DFT results

| Crystal | Space group | Case | Method | Remark | Work function [eV] |
|---|---|---|---|---|---|
| SrCuPtGe2 | I-4m2, no. 119 | (100)-oriented surface, 6.4 Å thick | hybrid DFT (HSE06) | - | 3.69 |
| W3Mo | P4/nmm | (100) surface, 6.3 Å film | DFT (PBEsol) | - | 4.16 |
| Ag7Cu3 | P4mm, no. 99 | (110)-oriented surface, 8.0 Å thick | DFT (PBEsol) | - | 4.47 |
| RuCo2Ni | R3m | (11-20) surface, 5.1 Å film | hybrid DFT (HSE06) | doubtful: the run may have ended in a false, metastable or unconverged electronic or spin state | 4.31 |
| L12 Fe3Ga | Pm-3m | (311) surface, 4.3 Å film | hybrid DFT (HSE06) | - | 4.49 |
| CrMnSe4 | - | sheet | DFT (r2SCAN) | - | 5.90 |
| MgSc6Cu5 | Cmmm | (010) surface, 6.9 Å film | DFT (PBEsol) | - | 3.49 |
| TiV3 | P4/nmm, no. 129 | (100)-oriented surface, 6.0 Å thick | r2SCAN+rVV10 | - | 3.70 |